Computed values

PCl3 on α-cristobalite SiO2(101) with 2.4 trimethylsiloxy and 2.4 OH groups per nm², molecular adsorption, coverage 0.61 nm⁻²; r2SCAN+rVV10 (remark: distant slab atoms move, so it may depend on the cell's size; one of several forms of this termination); adsorbate charge state from Bader charge analysis (net charge, electron gain negative): 0.00 e; vacuum level shift upon adsorption: 0.06 eV
Cl-precovered Mo(110) (8.9 Cl per nm²) with adsorbed NH3, periodic surface cell of 1.12 square nanometres; rev-vdW-DF2 (remark: the layer rearranges into a higher form than its reference, and a lower one may exist); sum of net atomic Bader charges over the adsorbate: 0.10 e; adsorption-induced work function change: 0.07 eV; largest harmonic frequency of the adsorbed species: 3392 cm^-1
HBr adsorbed on hydroxylated monoclinic HfO2(-111), with 2.3 terminal OH and 2.3 bridging OH per nm², coverage 0.76 per nm², intact; r2SCAN+rVV10 (remark: at best metastable, as a reacted form is lower in r2SCAN+rVV10); adsorbate charge state from Bader charge analysis (net charge, electron gain negative): -0.03 e; vacuum level shift upon adsorption: 0.14 eV
Mo(CO)6 on mono-H-terminated Si(100)-(2×1), both dimer atoms carrying one H each, molecular adsorption, coverage 0.85 nm⁻²; r2SCAN+rVV10; adsorbate charge state from Bader charge analysis (net charge, electron gain negative): -0.05 e; vacuum level shift upon adsorption: -0.02 eV
CH3C(CH2)O adsorbed on Ru(10-15); rev-vdW-DF2; sum of net atomic Bader charges over the adsorbate: -0.46 e; adsorption-induced work function shift Δφ for a surface area of 1.35 nm² per adsorbate: -0.19 eV; largest harmonic frequency of the adsorbed species: 3099 cm^-1
ZnEt2 adsorbed on chlorinated rutile TiO2(110), with 2.6 terminal Cl and 2.6 bridging Cl per nm², coverage 0.87 per nm², intact; r2SCAN+rVV10 (remark: at best metastable, as a reacted form is lower in r2SCAN+rVV10); adsorbate charge state from Bader charge analysis (net charge, electron gain negative): 0.14 e; vacuum level shift upon adsorption: -0.37 eV
CH2C(O)CHCCHCH adsorbed on Rh(111); rev-vdW-DF2; sum of net atomic Bader charges over the adsorbate: -0.83 e; adsorption-induced work function shift Δφ for a surface area of 1.01 nm² per adsorbate: -0.64 eV; largest harmonic frequency of the adsorbed species: 3067 cm^-1
HfI4/TiN(100) adsorption system with a bare substrate, molecular adsorption, coverage 0.86 nm⁻²; r2SCAN+rVV10; adsorbate charge state from Bader charge analysis (net charge, electron gain negative): -0.48 e; work function change upon adsorption: 1.11 eV
F-precovered Ir(111) (7.8 F per nm²) with adsorbed H2, periodic surface cell of 1.03 square nanometres; rev-vdW-DF2 (remark: an adsorbed state may be short-lived); sum of net atomic Bader charges over the adsorbate: 0.18 e; adsorption-induced work function change: -0.14 eV; largest harmonic frequency of the adsorbed species: 2457 cm^-1
SiCl4* on Si-terminated tetragonal MoSi2(112) with O* preadsorbed at 12.1 nm⁻², periodic surface cell of 1.24 square nanometres; rev-vdW-DF2 (remark: the surface itself rearranges; the layer has a lower arrangement that the search missed; may include a further rebuilding of the surface); sum of net atomic Bader charges over the adsorbate: 0.02 e; adsorption-induced work function change: -0.31 eV; largest harmonic frequency of the adsorbed species: 605 cm^-1
thiophene adsorbed on amorphous Si3N4 with 4.3 NH2 and 4.3 NH per nm², molecular adsorption, coverage 0.86 nm⁻²; r2SCAN+rVV10 (remark: one small patch, and a learned potential made the glass; the surface is metastable, as it has a lower form); adsorbate charge state from Bader charge analysis (net charge, electron gain negative): -0.01 e; vacuum level shift upon adsorption: 0.06 eV
ZnEt2 adsorbed on bare β-Mo2N(001), molecular adsorption, coverage 0.69 nm⁻²; r2SCAN+rVV10 (remark: the surface is metastable, as it has a lower form; at best metastable, as a reacted form is lower in r2SCAN+rVV10); adsorbate charge state from Bader charge analysis (net charge, electron gain negative): -0.39 e; work function change upon adsorption: -0.15 eV
atomic F adsorbed on fluorinated bixbyite In2O3(111), with 3.4 bridging F per nm², surface concentration 0.56E14 cm-2; r2SCAN+rVV10 (remark: a self-trapped state could be lower; the gap nearly closes, so it's sensitive to the cell and method); adsorbate charge state from Bader charge analysis (net charge, electron gain negative): -0.79 e; vacuum level shift upon adsorption: 0.12 eV; unsigned net spin moment of the adsorbate by Hirshfeld population analysis: 0.00 μB
Al(C2H5)Cp adsorbed on Al/Ni-terminated NiAl(110); rev-vdW-DF2; sum of net atomic Bader charges over the adsorbate: 0.43 e; adsorption-induced work function shift Δφ for a surface area of 0.94 nm² per adsorbate: -0.49 eV; largest harmonic frequency of the adsorbed species: 3128 cm^-1
HI adsorbed on bare Cu(111), coverage 1.14 per nm², intact; r2SCAN+rVV10 (remark: at best metastable, as a reacted form is lower in r2SCAN+rVV10); adsorbate charge state from Bader charge analysis (net charge, electron gain negative): 0.09 e; work function change upon adsorption: -0.69 eV
SiH3 adsorbed on C54-TiSi2(111) with Si termination; rev-vdW-DF2; sum of net atomic Bader charges over the adsorbate: -0.10 e; adsorption-induced work function shift Δφ for a surface area of 1.36 nm² per adsorbate: -0.15 eV; largest harmonic frequency of the adsorbed species: 2158 cm^-1